Calculated properties

r²SCAN gives ordered Ba0.25Sr0.5Ca0.25Te (P2/m, no. 10) a volume per atom of 38.1 Å³ per atom.

HSE gives CsAgTe (P63/mmc) a volume per atom of 38.3 Å³ per atom.

HSE gives TiTa2V3N6 (P3m1, no. 156) (lattice fixed to that of TiTa2Nb3N6) a calculated band-gap energy of 0.00 eV.

r2SCAN+D3(BJ) predicts that Na5CuO4 (C2/m, no. 12) has a volume per atom of 13.4 Å³ per atom.

PET-OMat-S (machine-learned potential) predicts that MgFeF6 (R-3) (+1.6% biaxial strain in the (0001) plane) (remark: without LO-TO splitting) has an ω_max(Γ) of 526 cm⁻¹.

GGA-PBEsol predicts that PrSeF (P4/nmm, no. 129) (remark: without LO-TO splitting) has an ω_max(Γ) of 277 cm⁻¹.

DFT-LDA predicts that ClF (P21/c, no. 14) (under 1.5 GPa) (remark: without LO-TO splitting) has an ω_max(Γ) of 646 cm⁻¹.

HSE gives Hg2STe (P-4m2) (+2% biaxial strain in the (001) plane) a volume per atom of 30.9 Å³ per atom.

GGA-PBEsol predicts that ordered In0.5Ga0.5Sb (R3m, no. 160) has an E_f of -0.08 eV per atom.

PET-OMat-S (machine-learned potential) gives TiNbV2N4 (P3m1, no. 156) an elastic constant C44 of 82.87 GPa and a Poisson's ratio (Voigt–Reuss–Hill average) of 0.360.

r²SCAN gives antiperovskite Mg3NBi (under 20 GPa) a volume per atom of 14.2 Å³ per atom.

r2SCAN+SOC gives In2Al2N3As (Pm, no. 6) (-3% biaxial strain parallel to (001)) a calculated band-gap energy of 0.00 eV.

PBEsol+DMFT gives Pt2Co3 (R-3m, no. 166) (lattice fixed to that of Pt2Cu3) a maximum dynamically screened moment of a d shell in the paramagnetic state of 1.450 μB, a largest unscreened (instantaneous) d-shell local moment of 1.832 μB and a quasiparticle mass enhancement factor m*/m_b of 3.201.

DFT-LDA predicts that TiZn2Sb (P4/mmm) has an E_f of -0.13 eV per atom.

HSE predicts that Mg3Sc6HfTi2 (Cmmm, no. 65) has an average DOS within approximately ±0.4 eV of the Fermi level of 0.695 states/eV per atom, a Γ-point frequency of the computational cell's topmost phonon branch of 255.4 cm⁻¹ and a mixing enthalpy with respect to P4/mmm MgSc2Hf and P4/mmm MgSc2Ti of 7.475 meV/atom.

GGA-PBEsol gives BaSr2SnO (P4/mmm) an arithmetic mean of the Voigt and Reuss shear moduli of 33.33 GPa, a Hill-averaged Young's modulus of 80.44 GPa, an elastic constant C11 of 83.16 GPa, an elastic constant C12 of 31.47 GPa, an elastic constant C13 of 21.93 GPa and an elastic constant C33 of 94.33 GPa.